Simulation summary

orthorhombic PaCrO<sub>4</sub> (Pbcn) by r2SCAN+U -> V/N 12.5 Å³/atom
cubic IrWNbTi (F-43m) by r2SCAN meta-GGA -> CIE 1976 lightness 84, CIELAB red-green coordinate a* 4, b* coordinate in CIELAB colour space 2, C* (CIELAB color) 4
Na4NpTa3N8 (R-3m) by r2SCAN meta-GGA -> NN Ta–N separation 2.11 Å, NN Np–N separation 2.19 Å, NN Na–N separation 2.49 Å
monoclinic CsSbTe<sub>2</sub> (P2<sub>1</sub>/c) by r2SCAN+rVV10 -> avg. Bader vol. (Cs) 39.8 Å³, avg. Bader vol. (Sb) 30.9 Å³, avg. Bader vol. (Te) 47.3 Å³
La3BiO7 (Cmcm) by r2SCAN shifted to the HSE06 gap -> index of refraction for a-polarized light (589 nm) 2.14, n (E ∥ b, λ = 589 nm) 2.15, index of refraction along c at a wavelength of 589 nm 2.14
orthorhombic AuRh<sub>6</sub>Sc<sub>5</sub> (Immm) by r2SCAN meta-GGA -> maximum ρλ over the transport axes 21.6 ×10⁻¹⁶ Ω m²
Pt3AgAu2 (P-3m1) by r2SCAN meta-GGA -> Pt 5d electron count per atom (filled states) 9.1, Pt 5d-band center vs. E<sub>F</sub> (occupied states) -2.77 eV, Ag 4d electron count per atom (filled states) 9.8, Ag 4d-band center vs. E<sub>F</sub> (occupied states) -4.43 eV, Au 5d electron count per atom (filled states) 9.7, Au 5d-band center vs. E<sub>F</sub> (occupied states) -4.23 eV
Y2IrPt3Ga4 (P-4m2) by r2SCAN meta-GGA (remark: metallic, and in good metals electrons carry most of the heat) -> ratio of bulk modulus to shear modulus 4.67, longitudinal wave velocity 4.09 km s⁻¹, transverse sound velocity 1.67 km s⁻¹, average sound speed v<sub>avg</sub> 1.89 km s⁻¹, T<sub>Debye</sub> 214 K, κ<sub>min</sub> 0.60 W/(m K)